First-principles data

K4Ti2(O2)2F8·H2O (C2/c); DFT-r2SCAN; electron density of states mass 34 m_e; effective density of conduction states at 300 K 5e+21 per cm³; distance to the next conduction band 0.00 eV; hole mass 29 m_e; hole density of states mass 17 m_e; effective density of valence states at 300 K 1.7e+21 per cm³